Relaxed structures from a DFT study of these cases:
- the Ge-C pair (Ge on Si's site and C off-centre on a vacant Ni site) in NiSi (Pnma); MnP type structure, 96-site supercell
- Ge on Si's site in NiSi (Pnma); MnP type structure, 96-site supercell
- C off-centre on a vacant Ni site in NiSi (Pnma); MnP type structure, 96-site supercell

They can include metastable forms, forms that only their symmetry keeps from distorting, and reference structures, such as a clean host or a free molecule. Many lattices were held, and may come from another functional. Learned potentials proposed many of the starting structures, and made any amorphous part.

A supercell with Ge in place of Ni (1 Ge, 47 Ni and 48 Si atoms), relaxed in r2SCAN:
96
Lattice="0 0 -11.1399 0 -10.0301 -5.5699 -10.2255 0 -5.5699" pbc="T T T"
Ni -10.179 -9.201 -21.227
Si -9.323 -9.198 -19.026
Si -9.325 -5.853 -19.036
Ni -7.718 -7.521 -18.44
Ni -5.155 -7.515 -17.765
Si -6.768 -9.18 -17.162
Si -6.749 -5.86 -17.168
Si -3.467 -7.534 -16.256
Si -8.59 -7.524 -16.247
Si -8.586 -4.182 -16.245
Si -8.586 -0.833 -16.245
Ni -10.183 -9.198 -15.659
Ni -5.074 -9.181 -15.663
Ni -5.06 -5.881 -15.664
Ni -10.179 -5.844 -15.657
Ni -10.195 -2.508 -15.663
Ni -7.634 -9.187 -14.974
Ni -2.508 -9.187 -14.977
Ni -7.645 -5.86 -14.978
Ni -2.5 -5.883 -14.973
Ni -7.625 -2.508 -15
Si -6.034 -7.527 -14.384
Si -0.901 -7.527 -14.393
Si -6.05 -4.326 -14.287
Si -6.05 -0.689 -14.287
Si -9.325 -9.193 -13.466
Si -4.199 -9.182 -13.478
Si -4.188 -5.872 -13.459
Si -9.323 -5.847 -13.456
Si -9.318 -2.508 -13.474
Si -4.094 -2.508 -13.214
Ni -7.718 -7.524 -12.87
Ni -2.588 -7.517 -12.879
Ni -7.734 -4.176 -12.85
Ni -2.587 -4.214 -12.878
Ni -7.734 -0.839 -12.85
Ni -2.587 -0.801 -12.878
Ni -5.155 -7.53 -12.195
Ni -0.038 -7.518 -12.195
Ni -5.162 -4.211 -12.157
Ni -0.04 -4.17 -12.197
Ni -5.162 -0.804 -12.157
Si -6.749 -9.185 -11.598
Si -1.611 -9.174 -11.63
Si -6.768 -5.865 -11.592
Si -1.629 -5.856 -11.598
Si -6.771 -2.508 -11.591
Si -1.648 -2.508 -11.616
Si -8.59 -7.521 -10.677
Si -3.467 -7.511 -10.686
Si -8.592 -4.178 -10.658
Si -3.462 -4.192 -10.667
Si -8.592 -0.838 -10.658
Si -3.462 -0.823 -10.667
Ni -5.06 -9.164 -10.094
Ni -5.074 -5.864 -10.093
Ni -10.183 -5.847 -10.089
Ni -10.193 -2.508 -10.087
Ni -5.073 -2.508 -10.099
Ni -7.645 -9.186 -9.408
Ni -2.5 -9.162 -9.403
Ni -7.634 -5.858 -9.404
Ni -2.508 -5.858 -9.407
Ni -7.626 -2.508 -9.397
Ni -2.514 -2.508 -9.418
Si -6.034 -7.518 -8.814
Si -0.901 -7.518 -8.823
Si -6.025 -4.189 -8.837
Si -0.912 -4.176 -8.823
Si -6.025 -0.826 -8.837
Si -0.912 -0.839 -8.823
Si -4.188 -9.173 -7.889
Si -4.199 -5.863 -7.908
Si -9.316 -2.508 -7.901
Si -4.202 -2.508 -7.922
Ni -2.588 -7.528 -7.309
Ni -7.714 -4.222 -7.32
Ni -2.601 -4.177 -7.32
Ni -7.714 -0.793 -7.32
Ni -2.601 -0.838 -7.32
Ni -0.038 -7.527 -6.625
Ni -5.144 -4.187 -6.637
Ni -0.044 -4.167 -6.62
Ni -5.144 -0.828 -6.637
Ni -0.044 -0.848 -6.62
Si -6.868 -2.508 -6.151
Si -1.611 -5.871 -6.06
Si -1.629 -9.189 -6.028
Si -1.655 -2.508 -6.029
Si -3.388 -4.298 -5.166
Si -3.388 -0.717 -5.166
Ge -5.099 -2.508 -4.463
Ni -2.597 -2.508 -3.86
Si -0.919 -4.174 -3.259
Si -0.919 -0.841 -3.259
Ni -0.04 -0.845 -1.057

A supercell with Ge in place of Si (1 Ge, 48 Ni and 47 Si atoms), relaxed in r2SCAN:
96
Lattice="0 0 -11.1399 0 -10.0301 -5.5699 -10.2255 0 -5.5699" pbc="T T T"
Ni -10.181 -9.192 -21.224
Si -9.31 -9.194 -19.029
Si -9.312 -5.853 -19.03
Ni -7.711 -7.52 -18.443
Ni -5.153 -7.523 -17.761
Si -6.763 -9.186 -17.168
Si -6.755 -5.851 -17.175
Si -8.585 -7.523 -16.246
Si -3.471 -7.52 -16.243
Si -8.583 -4.18 -16.245
Si -8.583 -0.835 -16.245
Ni -10.184 -9.193 -15.659
Ni -5.074 -9.185 -15.653
Ni -10.181 -5.853 -15.654
Ni -5.072 -5.849 -15.66
Ni -10.185 -2.508 -15.657
Ni -7.63 -9.192 -14.975
Ni -2.514 -9.191 -14.973
Ni -7.632 -5.855 -14.978
Ni -2.515 -5.847 -14.979
Ni -7.629 -2.508 -14.978
Si -6.028 -7.519 -14.387
Si -0.914 -7.521 -14.388
Si -6.044 -4.19 -14.397
Si -6.044 -0.825 -14.397
Si -9.312 -9.192 -13.46
Si -4.199 -9.191 -13.461
Si -9.31 -5.851 -13.459
Si -4.199 -5.856 -13.464
Si -9.311 -2.508 -13.462
Ge -4.178 -2.508 -13.432
Ni -7.711 -7.525 -12.873
Ni -2.595 -7.523 -12.871
Ni -7.712 -4.178 -12.87
Ni -2.571 -4.22 -12.858
Ni -7.712 -0.837 -12.87
Ni -2.571 -0.795 -12.858
Ni -5.153 -7.523 -12.191
Ni -0.039 -7.525 -12.191
Ni -5.174 -4.225 -12.168
Ni -0.036 -4.18 -12.192
Ni -5.174 -0.791 -12.168
Si -6.755 -9.194 -11.605
Si -1.642 -9.195 -11.604
Si -6.763 -5.859 -11.598
Si -1.634 -5.865 -11.592
Si -6.755 -2.508 -11.599
Si -1.639 -2.508 -11.607
Si -8.585 -7.522 -10.676
Si -3.471 -7.525 -10.673
Si -8.585 -4.18 -10.672
Si -3.473 -4.187 -10.672
Si -8.585 -0.835 -10.672
Si -3.473 -0.828 -10.672
Ni -5.072 -9.197 -10.09
Ni -10.184 -5.852 -10.089
Ni -5.074 -5.86 -10.083
Ni -10.181 -2.508 -10.089
Ni -5.075 -2.508 -10.087
Ni -7.632 -9.19 -9.408
Ni -2.515 -9.198 -9.409
Ni -7.63 -5.853 -9.405
Ni -2.514 -5.854 -9.403
Ni -7.63 -2.508 -9.405
Ni -2.519 -2.508 -9.411
Si -6.028 -7.526 -8.817
Si -0.914 -7.524 -8.818
Si -6.028 -4.181 -8.821
Si -0.914 -4.179 -8.822
Si -6.028 -0.834 -8.821
Si -0.914 -0.836 -8.822
Si -4.199 -9.189 -7.895
Si -4.199 -5.854 -7.891
Si -9.31 -2.508 -7.889
Si -4.198 -2.508 -7.891
Ni -2.595 -7.522 -7.301
Ni -7.711 -4.182 -7.304
Ni -2.596 -4.182 -7.308
Ni -7.711 -0.834 -7.304
Ni -2.596 -0.833 -7.308
Ni -0.039 -7.52 -6.621
Ni -5.154 -4.182 -6.627
Ni -0.038 -4.18 -6.624
Ni -5.154 -0.833 -6.627
Ni -0.038 -0.835 -6.624
Si -1.634 -9.18 -6.022
Si -1.642 -5.85 -6.034
Si -6.76 -2.508 -6.043
Si -1.634 -2.508 -6.049
Si -3.472 -4.176 -5.115
Si -3.472 -0.839 -5.115
Ni -5.088 -2.508 -4.542
Ni -2.488 -2.508 -3.87
Si -0.908 -4.182 -3.251
Si -0.908 -0.833 -3.251
Ni -0.036 -0.835 -1.052

A supercell with interstitial Ge (1 Ge, 48 Ni and 48 Si atoms), relaxed in r2SCAN:
97
Lattice="0 0 -11.1399 0 -10.0301 -5.5699 -10.2255 0 -5.5699" pbc="T T T"
Ni -10.173 -9.194 -21.244
Si -9.281 -5.798 -19.083
Si -9.29 -9.194 -19.037
Ni -7.722 -7.499 -18.446
Ni -5.175 -7.49 -17.764
Ni -10.216 -7.378 -17.789
Si -6.815 -9.194 -17.224
Si -6.767 -5.83 -17.168
Si -3.468 -7.504 -16.277
Si -8.577 -0.841 -16.252
Si -8.573 -7.504 -16.244
Si -8.582 -4.191 -16.247
Ni -5.12 -9.194 -15.793
Ni -5.074 -5.846 -15.663
Ni -10.167 -2.517 -15.691
Ni -10.174 -9.194 -15.617
Ni -10.178 -5.841 -15.642
Ni -2.487 -9.194 -15.053
Ni -7.653 -9.194 -14.995
Ni -7.637 -5.855 -14.964
Ni -2.511 -5.846 -14.997
Ni -7.622 -2.524 -14.995
Si -6.05 -7.517 -14.424
Si -0.885 -7.508 -14.447
Si -6.042 -0.893 -14.375
Si -6.043 -4.241 -14.337
Si -4.3 -9.194 -13.769
Si -4.185 -5.862 -13.466
Si -9.281 -2.56 -13.513
Si -9.307 -9.194 -13.433
Si -9.327 -5.849 -13.45
Si -4.207 -2.559 -13.421
Ni -2.542 -7.487 -12.953
Ni -7.709 -7.528 -12.88
Ni -7.721 -4.205 -12.866
Ni -2.592 -4.214 -12.865
Ni -7.722 -0.86 -12.876
Ni -2.606 -0.866 -12.895
Ni -5.094 -7.56 -12.197
Ni -5.17 -4.202 -12.174
Ni -0.04 -4.205 -12.188
Ni -10.216 -0.98 -12.219
Ni -5.175 -0.868 -12.194
Si -1.144 -9.194 -11.91
Si -6.802 -9.194 -11.592
Ge -3.415 -9.194 -11.581
Si -6.758 -5.873 -11.619
Si -1.673 -5.865 -11.559
Si -6.767 -2.528 -11.599
Si -1.634 -2.525 -11.624
Si -8.577 -7.518 -10.682
Si -8.582 -4.167 -10.677
Si -3.461 -4.155 -10.695
Si -8.573 -0.855 -10.674
Si -3.468 -0.854 -10.707
Si -3.671 -7.312 -10.232
Ni -10.167 -5.841 -10.121
Ni -5.147 -5.712 -10.061
Ni -10.178 -2.517 -10.072
Ni -5.074 -2.513 -10.093
Ni -5.146 -9.194 -10.003
Ni -7.63 -9.194 -9.409
Ni -7.622 -5.834 -9.425
Ni -7.637 -2.503 -9.394
Ni -2.511 -2.512 -9.427
Ni -2.544 -9.194 -9.33
Ni -2.47 -5.737 -9.34
Si -0.885 -0.85 -8.877
Si -6.05 -0.842 -8.854
Si -6.042 -7.465 -8.805
Si -0.909 -7.52 -8.816
Si -6.043 -4.117 -8.767
Si -0.884 -4.141 -8.804
Si -4.207 -5.8 -7.851
Si -9.327 -2.509 -7.88
Si -4.185 -2.496 -7.896
Si -4.213 -9.194 -7.806
Ni -2.542 -0.872 -7.384
Ni -2.606 -7.493 -7.325
Ni -7.721 -4.153 -7.296
Ni -2.592 -4.144 -7.295
Ni -7.709 -0.831 -7.31
Ni -0.048 -7.516 -6.621
Ni -5.17 -4.156 -6.604
Ni -0.04 -4.153 -6.618
Ni -5.094 -0.799 -6.628
Si -1.638 -9.194 -6.084
Si -1.634 -5.833 -6.054
Si -6.758 -2.486 -6.049
Si -1.673 -2.494 -5.989
Si -3.461 -4.204 -5.126
Si -3.671 -1.046 -4.662
Ni -5.147 -2.646 -4.491
Ni -2.47 -2.622 -3.77
Si -0.884 -4.218 -3.234
Si -0.909 -0.839 -3.246
Ni -0.048 -0.843 -1.051

A supercell with interstitial Ge (1 Ge, 48 Ni and 48 Si atoms), relaxed in r2SCAN:
97
Lattice="0 0 -11.1399 0 -10.0301 -5.5699 -10.2255 0 -5.5699" pbc="T T T"
Ni -10.162 -9.186 -21.217
Si -9.321 -9.201 -19.014
Si -9.351 -5.806 -19.05
Ni -7.745 -7.353 -18.485
Si -6.5 -9.133 -18.353
Ni -5.133 -7.427 -17.792
Si -6.755 -5.83 -17.133
Si -8.537 -7.533 -16.268
Si -3.493 -7.54 -16.231
Si -8.596 -4.211 -16.241
Si -8.582 -0.849 -16.199
Ni -10.18 -5.884 -15.654
Ni -5.066 -5.872 -15.653
Ni -10.186 -2.521 -15.659
Ni -5.045 -9.225 -15.567
Ni -2.508 -9.188 -14.96
Ni -7.633 -5.871 -14.962
Ni -2.519 -5.876 -14.97
Ni -7.64 -2.569 -14.986
Ni -7.71 -9.121 -14.812
Si -6.02 -0.921 -14.502
Si -6.035 -7.525 -14.367
Si -0.901 -7.521 -14.386
Si -6.02 -4.212 -14.401
Si -9.326 -5.871 -13.457
Si -4.198 -5.874 -13.471
Si -4.165 -2.564 -13.501
Si -9.358 -2.55 -13.483
Si -9.37 -9.173 -13.363
Si -4.169 -9.189 -13.395
Ni -7.733 -0.999 -12.961
Ni -2.591 -7.514 -12.877
Ni -7.742 -4.232 -12.921
Ni -2.599 -4.201 -12.856
Ni -2.581 -0.835 -12.866
Ni -7.711 -7.507 -12.824
Ni -5.061 -0.912 -12.266
Ni -5.154 -7.506 -12.175
Ni -0.025 -7.518 -12.195
Ni -5.112 -4.208 -12.207
Ni -0.052 -4.175 -12.172
Si -6.721 -2.722 -11.664
Si -6.748 -9.184 -11.58
Si -1.648 -9.168 -11.604
Si -1.63 -5.862 -11.597
Si -6.758 -5.839 -11.597
Si -1.647 -2.518 -11.597
Ge -6.802 -0.425 -10.84
Si -3.464 -7.498 -10.678
Si -8.591 -4.162 -10.694
Si -3.456 -4.144 -10.669
Si -3.407 -0.834 -10.676
Si -8.576 -7.502 -10.639
Si -9.035 -0.818 -10.379
Ni -5.054 -9.176 -10.087
Ni -10.194 -5.837 -10.084
Ni -5.044 -5.774 -10.124
Ni -5.095 -2.44 -10.066
Ni -0.015 -9.053 -10.044
Ni -2.506 -9.169 -9.408
Ni -7.637 -5.793 -9.42
Ni -2.512 -5.83 -9.409
Ni -7.637 -2.452 -9.409
Ni -2.512 -2.504 -9.391
Ni -7.591 -9.183 -9.346
Si -6.021 -7.399 -8.927
Si -0.942 -7.464 -8.751
Si -0.913 -4.194 -8.829
Si -6.036 -4.139 -8.816
Si -0.919 -0.833 -8.843
Si -5.947 -0.849 -8.564
Si -4.135 -9.17 -7.889
Si -4.193 -5.814 -7.928
Si -9.312 -2.517 -7.867
Si -4.17 -2.51 -7.848
Ni -2.616 -7.508 -7.279
Ni -7.712 -4.19 -7.299
Ni -2.597 -4.188 -7.309
Ni -2.57 -0.828 -7.281
Ni -7.735 -0.837 -7.237
Ni -0.053 -0.842 -6.652
Ni -0.056 -7.493 -6.568
Ni -5.152 -4.189 -6.621
Ni -0.064 -4.203 -6.627
Ni -5.116 -0.847 -6.509
Si -1.635 -9.184 -6.017
Si -1.663 -5.848 -6.015
Si -6.762 -2.538 -6.017
Si -1.654 -2.526 -6.046
Si -3.458 -4.207 -5.109
Si -3.42 -0.836 -5.064
Ni -5.041 -2.567 -4.541
Ni -0.011 -2.62 -4.496
Ni -2.492 -2.527 -3.842
Si -0.941 -4.222 -3.208
Si -0.926 -0.83 -3.242
Ni -0.047 -0.854 -1.029

A supercell with interstitial Ge (1 Ge, 48 Ni and 48 Si atoms), relaxed in r2SCAN:
97
Lattice="0 0 -11.1399 0 -10.0301 -5.5699 -10.2255 0 -5.5699" pbc="T T T"
Ni -10.218 -9.184 -21.247
Si -9.356 -9.162 -19.064
Si -9.352 -5.86 -19.049
Ni -7.73 -7.508 -18.458
Ni -5.142 -7.531 -17.776
Si -6.751 -9.155 -17.208
Si -6.758 -5.909 -17.121
Si -8.631 -7.497 -16.289
Si -3.45 -7.512 -16.261
Si -8.614 -4.215 -16.19
Si -8.614 -0.8 -16.19
Ni -5.045 -9.138 -15.714
Ni -10.218 -5.861 -15.677
Ni -5.06 -5.869 -15.671
Ni -10.202 -2.508 -15.664
Ni -2.522 -9.199 -15
Ni -7.665 -9.094 -14.992
Ni -7.645 -5.903 -14.962
Ni -2.516 -5.832 -14.999
Ni -7.653 -2.508 -14.93
Si -6.017 -7.507 -14.384
Si -0.947 -7.522 -14.408
Si -6.022 -4.212 -14.418
Si -6.022 -0.803 -14.418
Si -9.352 -9.185 -13.479
Si -4.168 -9.187 -13.451
Si -9.356 -5.883 -13.494
Si -4.178 -5.859 -13.489
Si -9.349 -2.508 -13.458
Si -4.205 -2.508 -13.46
Ni -7.732 -4.246 -12.956
Ni -7.732 -0.769 -12.956
Ni -7.73 -7.537 -12.888
Ni -2.61 -7.521 -12.887
Ni -2.599 -4.161 -12.888
Ni -2.599 -0.854 -12.888
Ni -5.142 -7.514 -12.206
Ni -0.085 -7.517 -12.214
Ni -5.148 -4.241 -12.218
Ni -0.056 -4.183 -12.191
Ni -5.148 -0.774 -12.218
Si -6.602 -2.508 -11.992
Si -1.672 -9.197 -11.625
Si -6.758 -9.136 -11.552
Si -6.751 -5.89 -11.638
Si -1.668 -5.838 -11.625
Si -1.653 -2.508 -11.611
Si -8.617 -4.424 -10.828
Si -8.617 -0.591 -10.828
Si -8.631 -7.548 -10.719
Si -3.45 -7.533 -10.691
Si -3.496 -4.168 -10.685
Si -3.496 -0.847 -10.685
Ni -5.117 -2.508 -10.153
Ni -5.06 -9.176 -10.101
Ni -0.007 -9.183 -10.101
Ni -5.045 -5.907 -10.144
Ni -10.197 -2.508 -10.071
Ge -7.761 -2.508 -9.818
Ni -2.516 -9.213 -9.429
Ni -7.645 -9.142 -9.392
Ni -7.665 -5.951 -9.422
Ni -2.522 -5.846 -9.43
Ni -2.532 -2.508 -9.431
Si -0.934 -4.181 -8.853
Si -0.934 -0.834 -8.853
Si -6.017 -7.538 -8.814
Si -0.947 -7.523 -8.839
Si -6.044 -4.497 -8.782
Si -6.044 -0.518 -8.782
Ni -6.392 -2.508 -8.032
Si -4.178 -9.186 -7.919
Si -4.168 -5.858 -7.881
Si -4.139 -2.508 -7.885
Si -9.268 -2.508 -7.803
Ni -2.61 -7.525 -7.317
Ni -2.608 -4.172 -7.323
Ni -2.608 -0.843 -7.323
Ni -7.771 -4.323 -7.203
Ni -7.771 -0.692 -7.203
Ni -0.086 -4.191 -6.665
Ni -0.086 -0.824 -6.665
Ni -0.085 -7.528 -6.644
Ni -5.168 -4.195 -6.599
Ni -5.168 -0.82 -6.599
Si -1.668 -9.207 -6.055
Si -1.672 -5.848 -6.055
Si -1.648 -2.508 -6.036
Si -6.845 -2.508 -5.893
Si -3.479 -4.167 -5.12
Si -3.479 -0.848 -5.12
Ni -0.007 -5.862 -4.531
Ni -5.083 -2.508 -4.502
Ni -2.522 -2.508 -3.846
Si -0.913 -4.169 -3.257
Si -0.913 -0.846 -3.257
Ni -0.056 -0.832 -1.051

A supercell with interstitial Ge (1 Ge, 48 Ni and 48 Si atoms), relaxed in r2SCAN:
97
Lattice="0 0 -11.1399 0 -10.0301 -5.5699 -10.2255 0 -5.5699" pbc="T T T"
Ni -10.204 -9.17 -21.235
Si -9.357 -9.171 -19.028
Si -9.335 -5.854 -19.031
Ni -7.748 -7.517 -18.426
Ni -5.223 -7.414 -17.689
Si -6.778 -9.192 -17.162
Si -6.807 -5.816 -17.161
Si -8.634 -4.228 -16.291
Si -8.597 -7.525 -16.235
Si -3.49 -7.486 -16.214
Si -8.623 -0.836 -16.25
Ni -10.212 -9.195 -15.656
Ni -5.089 -9.176 -15.679
Ni -10.2 -5.872 -15.651
Ni -10.204 -2.532 -15.665
Ni -5.103 -5.823 -15.646
Ni -7.644 -9.186 -14.968
Ni -2.524 -9.173 -14.987
Ni -7.656 -5.837 -14.974
Ni -2.528 -5.835 -14.959
Ni -7.715 -2.638 -15.009
Ge -6.42 -0.836 -14.532
Si -6.054 -7.513 -14.403
Si -0.93 -7.503 -14.389
Si -6.05 -4.185 -14.354
Si -9.333 -9.19 -13.455
Si -4.223 -9.181 -13.495
Si -4.229 -5.878 -13.472
Si -9.335 -5.847 -13.461
Si -9.357 -2.53 -13.458
Si -4.137 -2.77 -13.236
Ni -7.741 -7.521 -12.896
Ni -2.619 -7.517 -12.882
Ni -7.748 -4.185 -12.856
Ni -2.567 -4.278 -12.843
Ni -7.792 -0.836 -12.771
Ni -2.565 -0.836 -12.816
Ni -5.179 -7.53 -12.201
Ni -0.058 -7.515 -12.182
Ni -0.072 -4.194 -12.203
Ni -5.12 -0.836 -12.217
Ni -5.223 -4.288 -12.119
Si -1.629 -9.181 -11.651
Si -6.787 -9.181 -11.624
Si -6.807 -5.886 -11.591
Si -1.654 -5.894 -11.563
Si -1.66 -2.551 -11.598
Si -6.778 -2.509 -11.592
Si -8.634 -7.474 -10.721
Si -3.494 -7.516 -10.69
Si -8.597 -4.177 -10.665
Si -3.49 -4.215 -10.644
Si -8.623 -0.836 -10.622
Si -3.493 -0.836 -10.631
Ni -5.084 -9.163 -10.104
Ni -5.103 -5.878 -10.076
Ni -10.2 -5.83 -10.081
Ni -10.212 -2.506 -10.087
Ni -5.089 -2.525 -10.109
Ni -2.568 -9.222 -9.426
Ni -7.715 -9.063 -9.439
Ni -7.656 -5.865 -9.404
Ni -2.528 -5.866 -9.389
Ni -7.644 -2.515 -9.398
Ni -2.524 -2.529 -9.417
Si -6.054 -0.836 -8.859
Si -0.88 -0.836 -8.876
Si -6.05 -7.517 -8.785
Si -0.933 -7.535 -8.824
Si -6.054 -4.189 -8.833
Si -0.93 -4.199 -8.819
Si -4.229 -5.823 -7.902
Si -9.333 -2.512 -7.885
Si -4.223 -2.521 -7.925
Si -4.137 -8.932 -7.667
Ni -2.569 -0.836 -7.442
Ni -2.567 -7.424 -7.273
Ni -7.741 -4.181 -7.326
Ni -2.619 -4.185 -7.312
Ni -7.729 -0.836 -7.303
Ni -5.2 -0.836 -6.685
Ni -0.072 -7.508 -6.634
Ni -5.179 -4.172 -6.631
Ni -0.058 -4.186 -6.612
Ni -0.045 -0.836 -6.637
Si -6.787 -2.52 -6.054
Si -1.629 -2.52 -6.081
Si -1.66 -9.151 -6.028
Si -1.654 -5.808 -5.993
Si -3.375 -0.836 -5.43
Si -3.494 -4.186 -5.12
Ni -5.084 -2.539 -4.534
Ni -2.568 -2.48 -3.856
Si -0.933 -4.167 -3.254
Si -4.109 -0.836 -3.279
Si -0.881 -0.836 -3.231
Ni -0.064 -0.836 -1.049

A supercell with interstitial Ge (1 Ge, 48 Ni and 48 Si atoms), relaxed in r2SCAN:
97
Lattice="0 0 -11.1399 0 -10.0301 -5.5699 -10.2255 0 -5.5699" pbc="T T T"
Ni -10.221 -9.082 -21.228
Si -9.34 -5.87 -19.059
Si -9.326 -9.167 -19.02
Ni -7.712 -7.515 -18.447
Ni -5.15 -7.499 -17.762
Si -6.757 -9.164 -17.151
Si -6.761 -5.859 -17.182
Si -3.461 -7.486 -16.255
Si -8.585 -4.162 -16.306
Si -8.589 -7.492 -16.244
Si -8.953 -0.819 -16.089
Ni -10.179 -9.171 -15.676
Ni -5.061 -9.157 -15.653
Ni -10.191 -5.817 -15.68
Ni -5.055 -5.803 -15.701
Ni -10.223 -2.582 -15.659
Ni -7.627 -9.154 -14.968
Ni -2.504 -9.152 -14.983
Ni -7.639 -5.788 -15.014
Ni -2.495 -5.808 -15.005
Ni -7.643 -2.515 -14.981
Si -0.931 -7.467 -14.372
Si -6.024 -7.448 -14.449
Si -6.029 -4.159 -14.392
Si -5.913 -0.828 -14.073
Si -9.317 -9.175 -13.48
Si -4.187 -9.131 -13.477
Si -9.353 -5.78 -13.498
Si -4.171 -5.767 -13.537
Si -9.324 -2.496 -13.458
Si -4.162 -2.499 -13.428
Ni -7.781 -7.343 -12.987
Ni -2.593 -7.493 -12.879
Ni -2.585 -4.159 -12.896
Ni -7.714 -4.148 -12.878
Ni -2.571 -0.816 -12.866
Ni -7.736 -0.822 -12.819
Ni -5.067 -7.35 -12.26
Ni -0.049 -7.504 -12.185
Ni -5.148 -4.167 -12.198
Ni -0.058 -4.169 -12.223
Ni -5.104 -0.819 -12.061
Ge -6.653 -8.912 -11.884
Si -1.64 -9.172 -11.621
Si -6.762 -5.795 -11.604
Si -1.646 -5.829 -11.62
Si -6.757 -2.504 -11.579
Si -1.658 -2.506 -11.617
Si -8.601 -7.484 -10.716
Si -3.47 -7.52 -10.681
Si -8.589 -4.167 -10.674
Si -3.461 -4.176 -10.688
Si -8.587 -0.816 -10.645
Si -3.413 -0.815 -10.63
Ni -5.059 -5.852 -10.116
Ni -10.191 -5.835 -10.106
Ni -10.178 -2.488 -10.104
Ni -5.057 -2.505 -10.09
Ni -5.095 -9.242 -10.04
Ni -7.65 -9.165 -9.396
Ni -2.517 -9.178 -9.418
Ni -7.633 -5.863 -9.432
Ni -2.506 -5.852 -9.428
Ni -7.627 -2.509 -9.397
Ni -2.504 -2.509 -9.414
Si -6.02 -4.196 -8.867
Si -6.034 -0.821 -8.866
Si -6.026 -7.51 -8.818
Si -0.906 -7.505 -8.847
Si -0.938 -4.192 -8.803
Si -0.916 -0.816 -8.838
Si -4.185 -5.878 -7.946
Si -9.317 -2.491 -7.906
Si -4.188 -2.534 -7.915
Si -4.16 -9.168 -7.846
Ni -7.754 -4.273 -7.395
Ni -2.587 -7.499 -7.324
Ni -2.6 -4.172 -7.31
Ni -7.691 -0.858 -7.289
Ni -2.591 -0.813 -7.325
Ni -0.056 -7.495 -6.655
Ni -5.095 -4.258 -6.669
Ni -5.098 -0.844 -6.682
Ni -0.049 -4.151 -6.616
Ni -0.038 -0.817 -6.635
Si -6.666 -2.752 -6.282
Si -1.639 -5.832 -6.054
Si -1.641 -2.489 -6.052
Si -1.659 -9.154 -6.046
Si -3.46 -4.141 -5.119
Si -6.685 -0.831 -5.078
Si -3.408 -0.818 -5.139
Ni -5.11 -2.455 -4.513
Ni -2.516 -2.483 -3.849
Si -0.902 -4.152 -3.272
Si -0.921 -0.815 -3.292
Ni -0.069 -0.813 -1.109

A supercell with Ge in place of Si and C in place of Ni (1 C, 1 Ge, 47 Ni and 47 Si atoms), relaxed in r2SCAN:
96
Lattice="0 0 -11.1399 0 -10.0301 -5.5699 -10.2255 0 -5.5699" pbc="T T T"
Ni -10.144 -9.168 -21.185
Si -9.295 -9.194 -19.005
Si -9.308 -5.845 -19.037
Ni -7.72 -7.513 -18.431
Ni -5.168 -7.505 -17.753
Si -6.776 -9.188 -17.155
Si -6.771 -5.851 -17.178
Si -8.631 -7.569 -16.22
Si -3.465 -7.522 -16.249
Si -8.555 -4.186 -16.241
Si -8.502 -0.834 -16.172
Ni -5.042 -9.209 -15.688
Ni -10.172 -5.856 -15.657
Ni -5.086 -5.867 -15.672
Ni -10.139 -2.532 -15.611
Ni -7.651 -9.21 -14.964
Ni -2.5 -9.223 -15.015
Ni -7.627 -5.879 -14.983
Ni -2.507 -5.842 -14.991
Ni -7.598 -2.527 -14.954
Si -6.027 -7.553 -14.411
Si -0.902 -7.515 -14.392
Si -6.032 -4.199 -14.384
Si -6.018 -0.824 -14.402
Si -4.189 -9.201 -13.485
Si -9.307 -5.862 -13.465
Si -4.194 -5.836 -13.481
Si -9.31 -9.219 -13.439
Si -9.294 -2.507 -13.431
Ge -4.156 -2.502 -13.441
Ni -7.709 -7.536 -12.88
Ni -2.593 -7.517 -12.916
Ni -7.721 -4.185 -12.86
Ni -2.562 -4.192 -12.852
Ni -7.699 -0.836 -12.864
C -1.867 -0.846 -12.329
Ni -5.159 -7.508 -12.228
Ni -0.046 -7.522 -12.192
Ni -5.184 -4.227 -12.165
Ni -0.016 -4.174 -12.191
Ni -5.174 -0.791 -12.209
Si -6.734 -9.183 -11.602
Si -1.655 -9.173 -11.608
Si -6.777 -5.857 -11.605
Si -1.621 -5.86 -11.611
Si -1.565 -2.554 -11.567
Si -6.768 -2.505 -11.587
Si -3.381 -0.831 -10.861
Si -8.559 -7.516 -10.676
Si -3.49 -7.457 -10.746
Si -3.468 -4.184 -10.675
Si -8.598 -0.835 -10.67
Si -8.629 -4.134 -10.649
Ni -5.061 -9.179 -10.099
Ni -10.175 -5.853 -10.092
Ni -5.088 -5.839 -10.097
Ni -5.042 -2.483 -10.119
Ni -0.042 -9.326 -9.991
Ni -2.563 -9.058 -9.472
Ni -7.604 -9.169 -9.385
Ni -2.507 -5.859 -9.416
Ni -7.625 -5.827 -9.413
Ni -7.65 -2.49 -9.394
Ni -2.502 -2.477 -9.444
Si -6.026 -7.51 -8.809
Si -0.906 -7.545 -8.823
Si -0.899 -4.188 -8.822
Si -6.028 -4.147 -8.845
Si -6.015 -0.833 -8.821
Si -0.893 -0.835 -8.813
Si -4.207 -9.158 -7.911
Si -4.194 -5.867 -7.91
Si -9.305 -2.485 -7.868
Si -4.19 -2.496 -7.913
Ni -2.593 -4.185 -7.352
Ni -2.592 -7.546 -7.294
Ni -7.707 -4.17 -7.31
Ni -7.692 -0.834 -7.287
Ni -2.594 -0.832 -7.294
Ni -5.16 -4.195 -6.664
Ni -0.024 -7.531 -6.621
Ni -0.044 -4.186 -6.623
Ni -5.132 -0.831 -6.615
Ni -0.064 -0.832 -6.606
Ni -10.11 -0.838 -6.53
Si -1.63 -5.854 -6.053
Si -1.642 -2.527 -6.056
Si -1.573 -9.16 -6.007
Si -6.736 -2.518 -6.038
Si -3.492 -4.244 -5.184
Si -3.452 -0.837 -5.059
Ni -5.07 -2.519 -4.548
Ni -0.034 -2.377 -4.423
Ni -2.531 -2.649 -3.938
Si -0.894 -4.164 -3.259
Si -1.473 -0.834 -3.044
